crystal & symmetry & system & functional & calculated E$_{gap}$ [eV] \\
\hline
Hf2Au3Cu & P4mm & (110) surface, 9.8 Å film & optB88-vdW & 0.00 \\
CrPd$_{2}$Ag & P4/mmm & - & PBEsol+DMFT & 0.00 \\